Calculated properties

PBEsol predicts that the Zn_Al defect in rhombohedral AlLuB2O6 (space group R-3) (1 in 4) has a total spin magnetic moment of the cell of 1 μ_B and a largest on-site spin moment of 0.114 μ_B. HSE06 gives Ge substituting for Al (next to 4 P) in Al6P5As (space group C222) (4.17% Ge) a computed widest DOS gap near the Fermi level EF of 2.073 eV and a computed HOMO-LUMO gap of 0.000 eV. WC gives cubic Li2S a computed band gap of 3.2 eV. r2SCAN gives the (100) surface of Pt7Ag5 (space group P2/m) (17.8 Å film) a computed band gap of 0.0 eV. EAM (force field) gives the (001) surface of CoAl (space group P213) (9.1 Å film) a surface energy γ of 2.6 J/m2. r2SCAN predicts that rhombohedral Al2Cu3Co2(11-20) (space group R3m) (3.9 Å film) has a surface energy γ of 1.7 J/m2. BEEF-vdW predicts that triclinic ordered PbSn2ZnSe0.5S3.5 (space group P1) (remark: doubtful: it includes the strain energy of another functional's geometry) has a formation energy of -0.5 eV per atom. HSE06 gives a sheet of In2SeS a CBM depth below vacuum of 4.2 eV. PET-OMat-S (machine-learned potential) gives the Va_Cs× defect in tetragonal MgCs2I4 (space group I4/mmm) (35-atom cell, from the pure elements) an E_f of 3.2 eV. LDA predicts that cubic AlCo2Mn (space group Fm-3m) has an electronic DOS in a window of about ±0.4 eV centered on the Fermi energy of 0.762 states/eV per atom, a spin polarization near the Fermi level of 71.25 % and a largest on-site spin moment of 2.517 μ_B. r2SCAN gives Hf substituting for W in wolframite-type MgWO4 (space group P2/c) (1 in 8) (remark: doubtful: two programs disagree under PBEsol) a substitutional energy of 1.4 eV. vdW-DF-cx gives the Se_Te defect (next to 4 Cd) in tetragonal Cd4BeTe5 (space group I-4) (1 in 20) (remark: doubtful: it includes the strain energy of another functional's geometry) a substitutional energy of -0.4 eV. LDA gives the Si_C defect in monoclinic SnC2O4 (space group C2/c) (1 in 12) (remark: doubtful: it includes the strain energy of another functional's geometry) a substitutional energy of -1.7 eV. r2SCAN+D3(BJ) predicts that monoclinic HfSbSe4 (space group C2/m) has a unit-cell parameter a of 14.08 Å, a lattice constant b of 3.773 Å and a c-axis length of 6.755 Å. optB88-vdW predicts that tetragonal Ga2Ir4ScMg (space group P4/mmm) has an electronic DOS in a window of about ±0.4 eV centered on the Fermi energy of 0.207 states/eV per atom. HLE17 predicts that hexagonal Zn3PdY3Si2(10-10) (space group P-62m) (11.7 Å film) has an electron work function of 3.3 eV. PET-OMAD-S (machine-learned potential) predicts that the Cl_I defect (3-fold site) in monoclinic NbRb2Br2I4 (space group C2/m) (1 in 16) has a substitutional energy of -0.8 eV. r2SCAN predicts that the Ga_Mg defect (site 2 of 2) in β-MoMgO4 (space group C2/m) (12.5% Ga) (remark: doubtful: differences from other cells or methods may come from unequal k-meshes, smearings or other settings) has a largest on-site spin moment of 0.381 μ_B. r2SCAN+D3(BJ)-ATM gives orthorhombic TiRb2F5(010) (space group Immm) (12.6 Å film) an electron work function of 2.4 eV. r2SCAN predicts that the S_P defect in triclinic SnCdPAs (space group P1) (1 in 10) has a unit-cell parameter a of 6.038 Å, a lattice constant b of 6.051 Å, a c-axis length of 7.300 Å, an average of the 4 shortest interatomic distances from the doping site of 2.644 Å and a ΔV_atom/V_atom of 0.844 %. PBEsol predicts that monoclinic HgPb2S2I2(010) (space group C2/m) (4.4 Å film) has a CBM depth below vacuum of 3.7 eV. HSE06 gives tetragonal Al2PbS4 (space group P4/nbm) a computed band gap of 2.9 eV. optB86b-vdW predicts that tetragonal NiRh2Mg (space group I-4m2) has an electronic DOS in a window of about ±0.4 eV centered on the Fermi energy of 1.080 states/eV per atom. r2SCAN+SOC gives a neutral Sb-on-Zr antisite (14-fold site) in Zr6IrSb2 (space group P31m) (27-atom cell) an electronic DOS in a window of about ±0.4 eV centered on the Fermi energy of 0.673 states/eV per atom. LDA predicts that trigonal In3CuAg4(11-20) (space group P3m1) (7.7 Å film) (remark: doubtful) has an electronic DOS in a window of about ±0.2 eV centered on the Fermi energy of 0.377 states/eV per atom. r2SCAN-L predicts that LaYAg2O2 (space group Imma) has an electronic DOS in a window of about ±0.4 eV centered on the Fermi energy of 0.223 states/eV per atom. HSE06 predicts that the Sb_Mg defect in β-NaFeO2-type MgSiN2 (12.5% Sb) has a computed widest DOS gap near the Fermi level EF of 1.206 eV, a computed HOMO-LUMO gap of 1.190 eV, a total spin magnetic moment of the cell of 1 μ_B and a largest on-site spin moment of 0.209 μ_B. Experimentally, undoped MgSiN2 (Pna21) has a band gap of 5.6 eV (X-ray emission and absorption). r2SCAN gives tetragonal ScCeSi(001) (space group I4/mmm) (7.8 Å film) (remark: doubtful) a surface energy γ of 0.8 J/m2. sX-LDA predicts that a sheet of GeTe has a CBM depth below vacuum of 4.1 eV. PBEsol predicts that tetragonal ordered Cd0.4Zn0.6S0.8Se0.2 (space group I-4m2) has a V/N of 22 Å3/atom. r2SCAN predicts that ScMo2Al2In2 (space group Imm2) has an In–neighbour distance averaged over the 9 closest atoms of 2.838 Å. SevenNet-l3i5 (machine-learned potential) predicts that Hf5ZrC4N2 (space group C2/m) has a S-wave velocity of the polycrystalline material of 3.470 km/s and a Debye temperature (elastic) of 495.2 K.